Simulation summary

CdZn4Se2Te3 (Cm), (010) surface, 8.5 Å film
functional: vdW-DF2
calculated band gap: 1.42 eV

(100) tetragonal RhPt3 surface (I4/mmm, #139), 7.8 Å thick layer
functional: PBEsol
calculated band gap: 0.00 eV

ThCd2 (P6/mmm), (11-20) surface, 10.0 Å film
functional: HSE06
calculated band gap: 0.00 eV

tetragonal Ba4SbTe2Cl (I4/mmm, #139)
functional: HSE06
calculated band gap: 1.22 eV

(11-20) rhombohedral ScCuOS surface (R-3m, #166), 5.4 Å thick layer
functional: HSE06
calculated band gap: 1.93 eV

(110) cubic MgZrZn2 surface (Fm-3m, #225), 16.1 Å thick layer
functional: HSEsol
calculated band gap: 0.00 eV

tetragonal Ti2NbAl5 (I4/mmm, #139)
functional: HSE06
calculated band gap: 0.00 eV

trigonal InZnVF6 (P312, #149)
functional: r2SCAN
remark: doubtful: the run may have ended in a false, metastable or unconverged electronic or spin state
calculated band gap: 0.00 eV